Simulation summary

SevenNet-0 (machine-learned potential) gives MgHg2Zn3S6 [Cm] a volume of 22.9 Å^3/atom.
MACE-MPA-0 (machine-learned potential) gives NaScCu2Cl6 [R-3] a modulus of rigidity (Hill average) of 9.41 GPa, a VRH Young's modulus of 24.69 GPa, a maximum phonon frequency at Γ (simulation cell) of 274.2 cm^-1, a Voigt-Reuss-Hill Poisson ratio ν_VRH of 0.311, an isotropic aggregate VP of 3.532 km s⁻¹ and an aggregate shear-wave velocity VS of 1.849 km s⁻¹.
PBEsol gives B3P2Sb [Imm2] a maximum first-shell bond length around boron of 2.196 Å.
rVV10 predicts that La3YO4Br2I2 [I4mm, no. 107] has a ΔHf of -3.15 eV per atom.
r2SCAN gives Ge3Si4 [R-3m, no. 166] a ΔHf of 0.01 eV per atom.
PBEsol predicts that MAX-phase Mo2GaC (biaxial ε∥ = -1%, (0001) plane) has a DOS within ~0.2 eV of EF of 0.537 states/eV per atom, an E(ε) − E(0) of 1.804 meV/atom and a direction-averaged in-plane stress σip (positive for tension) of -2.404 GPa.
r2SCAN gives In3Al4P4Bi3 [R3m, no. 160] a volumetric mass density of 5.148 g/cm³, a mean nearest-neighbor separation of 2.551 Å, an a of 3.819 Å, a unit-cell parameter c of 92.19 Å and a ⟨dNN⟩ (Bi site, 4-fold coordination) of 3.276 Å.
r2SCAN gives ZrSiC2 [P3m1] (at 7.5 GPa) (remark: without LO-TO splitting) a highest phonon wavenumber at q = 0 (without LO–TO splitting) of 822 cm^-1.
HSE06+BSE gives macedonite (PbTiO3) a n(589 nm) with excitonic effects of 2.651. Measurements on it find a refractive index of 2.668 (ceramic, at 633 nm).
optB88-vdW predicts that NbCoNiAl [F-43m, no. 216] has a DOS within ~0.2 eV of EF of 0.986 states/eV per atom, an average electron speed at the Fermi level of 2.166 10⁵ m/s, a spin polarization P close to the Fermi level of -25.87 % and a maximum local spin moment of 0.557 μ_B.
r2SCAN predicts that Cd5SnS5Te [P3m1] (on the lattice of Pb5SnS5Te) (remark: without LO-TO splitting) has a highest phonon wavenumber at q = 0 (without LO–TO splitting) of 280 cm^-1.
MACE-MPA-0 (machine-learned potential) predicts that Ti3RuCN [Imm2, no. 44] has a ΔHf of -0.76 eV per atom.